First-principles data

| compound | symmetry | case | method | remark | result |
|---|---|---|---|---|---|
| Mo2S3Te | P2/m | - | SCAN+rVV10 | - | hole conductivity effective mass (directional harmonic mean) 1.053 m_e |
| ordered CdSe0.25S0.25Te0.5 | I-4 | - | GGA-PBEsol | - | hole conductivity effective mass (directional harmonic mean) 0.166 m_e; G_VRH 15.10 GPa; Young's modulus (Voigt–Reuss–Hill average) 41.06 GPa; highest Γ-point phonon frequency of the simulation cell 260.5 cm-1; energy relative to the composition-weighted average of Cd2SeTe and Cd2STe in their I-42d forms 0.788 meV per atom; νH 0.359 |
| ordered Pb4SnSe3Te1.5S0.5 | Pm | - | r²SCAN | doubtful: the gap is so narrow that the bands may be inverted | hole conductivity effective mass (directional harmonic mean) 0.090 m_e |
| ordered Sn0.25Ge0.75SSe | P222 | - | mBJ | - | hole conductivity effective mass (directional harmonic mean) 2.740 m_e |
| ScBiSb2Se6 | Cm | sheet, 1 layer | r²SCAN+rVV10 | - | hole conductivity effective mass (directional harmonic mean) 0.992 m_e |
| Hg2MgSe3 | Imm2 | - | OFR2 | doubtful: the gap is so narrow that the bands may be inverted | hole conductivity effective mass (directional harmonic mean) 0.090 m_e |
| TeSe2 | C2 | two-dimensional structure, 2 layers | LDA | - | hole conductivity effective mass (directional harmonic mean) 0.620 m_e |
| BiCa2PO6 | Cmc21 | - | r²SCAN+D4 | doubtful | hole conductivity effective mass (directional harmonic mean) 8.505 m_e |
| Cd4ZnS4Se | R3m | - | r²SCAN | - | hole conductivity effective mass (directional harmonic mean) 0.354 m_e |
| ordered AlP0.25As0.75 | P3m1 | - | SCAN+rVV10 | - | hole conductivity effective mass (directional harmonic mean) 0.341 m_e |
| BiSb3Se4Cl4 | Cm | - | HSE06+D3(BJ) | - | hole conductivity effective mass (directional harmonic mean) 0.799 m_e; highest Γ-point phonon frequency of the simulation cell 233.9 cm-1 |
| ZnIn2Se2S2 | Cmm2 | - | HSE | - | hole conductivity effective mass (directional harmonic mean) 0.412 m_e; energy relative to the composition-weighted average of ZnIn2Se4 and ZnIn2S4 in their P-42m forms 3.682 meV per atom |